Simulation summary

a-SiO2 (4.1 OH/nm²), H2O adsorbed on a full inhibitor layer of (dimethylamino)dimethyl(octyl)silane (bound by SiMe2(nOct)(NMe2) + H* → SiC10H23* + C2H7N; 2.8 per nm²), simulation cell cross-section 1.45 nm² by transition-state theory on optB88-vdW//r²SCAN+rVV10 (remark: r2SCAN+rVV10 missed its lab check on layers' densities and losses; one patch of a glass that a learned potential made; the reference surface relaxed to a lower form; the slab has a lower form) → activation energy for molecular desorption from the Arrhenius equation at 250 °C 0.30 eV, log10 of the rate coefficient for molecular desorption in s⁻¹ at 150 °C 11.4, log10 of the rate coefficient for molecular desorption in s⁻¹ at 250 °C 12.1, log10 of the rate coefficient for molecular desorption in s⁻¹ at 350 °C 12.5, log10 of the rate coefficient for molecular desorption in s⁻¹ at 450 °C 12.8
disordered RuO2 layer on Ru(0001), with 3.8 OH per nm² (a model of ruthenium's native oxide), H2O adsorbed on a full inhibitor layer of aniline (bound by aniline + OH* → C6H6N* + H2O; 3.8 per nm²), 1.57 nm² cell by transition-state theory on rev-vdW-DF2//r²SCAN+rVV10 (remark: r2SCAN+rVV10 missed its lab check on layers' densities and losses; its electronic state is in doubt; one patch of a glass that a learned potential made) → activation energy for molecular desorption from the Arrhenius equation at 250 °C 0.93 eV, log10 of the rate coefficient for molecular desorption in s⁻¹ at 150 °C 6.0, log10 of the rate coefficient for molecular desorption in s⁻¹ at 250 °C 8.1, log10 of the rate coefficient for molecular desorption in s⁻¹ at 350 °C 9.6, log10 of the rate coefficient for molecular desorption in s⁻¹ at 450 °C 10.6
wurtzite CoO(0001) with 5.7 bridging OH per nm² (a model of cobalt's native oxide), carrying the product of Ru(tmm)(CO)3 → C7H5O3Ru* + H* (by C-H scission, and then H2O leaves to the gas, taking the surface's OH with it), H2 adsorbed, 1.40 nm² cell by transition-state theory on HSE06-D3(BJ)//r²SCAN+rVV10 (remark: not checked against measurements; the precursor's own reaction is doubtful) → activation energy for molecular desorption from the Arrhenius equation at 250 °C 0.07 eV, log10 of the rate coefficient for molecular desorption in s⁻¹ at 150 °C 12.3, log10 of the rate coefficient for molecular desorption in s⁻¹ at 250 °C 12.4, log10 of the rate coefficient for molecular desorption in s⁻¹ at 350 °C 12.5, log10 of the rate coefficient for molecular desorption in s⁻¹ at 450 °C 12.6
clean copper (100) surface, tetrakis(dimethylamido)hafnium adsorbed on a full inhibitor layer of aniline (bound by aniline → C6H6N* + ½ H2; 3.9 per nm²), simulation cell cross-section 1.01 nm² by transition-state theory on r²SCAN+rVV10 (remark: not checked against measurements; with estimated vibrations) → activation energy for molecular desorption from the Arrhenius equation at 250 °C 0.68 eV, log₁₀ of the Arrhenius prefactor for desorption of the intact molecule, in s⁻¹, at 250 °C 19.1, log10 of the rate coefficient for molecular desorption in s⁻¹ at 150 °C 10.9, log10 of the rate coefficient for molecular desorption in s⁻¹ at 250 °C 12.5
clean tungsten (110) surface, trichloro(cyclopentadienyl)hafnium adsorbed on a full inhibitor layer of aniline (bound by aniline → C6H6N* + ½ H2; 2.7 per nm²), less one molecule per cell,, simulation cell cross-section 1.48 nm² by transition-state theory on r²SCAN+rVV10 (remark: not checked against measurements; with estimated vibrations) → activation energy for molecular desorption from the Arrhenius equation at 250 °C 1.76 eV, log₁₀ of the Arrhenius prefactor for desorption of the intact molecule, in s⁻¹, at 250 °C 18.7, log10 of the rate coefficient for molecular desorption in s⁻¹ at 150 °C -2.4, log10 of the rate coefficient for molecular desorption in s⁻¹ at 250 °C 1.7, log10 of the rate coefficient for molecular desorption in s⁻¹ at 350 °C 4.4
bare TiC(100), tetrakis(dimethylamido)hafnium adsorbed on a full inhibitor layer of butanethiol (bound by BuSH → C4H9S* + H*; 2.5 per nm²), 1.21 nm² cell by transition-state theory on rev-vdW-DF2//r²SCAN+rVV10 (remark: not checked against measurements; with estimated vibrations) → activation energy for molecular desorption from the Arrhenius equation at 250 °C 0.70 eV, log10 of the rate coefficient for molecular desorption in s⁻¹ at 150 °C 10.7, log10 of the rate coefficient for molecular desorption in s⁻¹ at 250 °C 12.3
a-HfO2 (6.7 OH/nm²), tetraisopropoxohafnium adsorbed on a full inhibitor layer of aniline (bound by aniline + OH* → C6H6N* + H2O; 4.2 per nm²), less one molecule per cell,, simulation cell cross-section 1.19 nm² by transition-state theory on HSE06-D3(BJ)//r²SCAN+rVV10 (remark: not checked against measurements; crowded by its periodic images; one patch of a glass that a learned potential made; with estimated vibrations) → activation energy for molecular desorption from the Arrhenius equation at 250 °C 1.04 eV, log10 of the rate coefficient for molecular desorption in s⁻¹ at 150 °C 7.5, log10 of the rate coefficient for molecular desorption in s⁻¹ at 250 °C 9.9, log10 of the rate coefficient for molecular desorption in s⁻¹ at 350 °C 11.5
native copper oxide modeled as Cu2O(100) with 5.6 bridging OH nm⁻², bis(acetylacetonato)dioxomolybdenum adsorbed, simulation cell cross-section 1.43 nm² by transition-state theory on rev-vdW-DF2//r²SCAN+rVV10 (remark: not checked against measurements; crowded by its periodic images) → activation energy for molecular desorption from the Arrhenius equation at 250 °C 1.06 eV, log10 of the rate coefficient for molecular desorption in s⁻¹ at 150 °C 8.0, log10 of the rate coefficient for molecular desorption in s⁻¹ at 250 °C 10.4, log10 of the rate coefficient for molecular desorption in s⁻¹ at 350 °C 12.1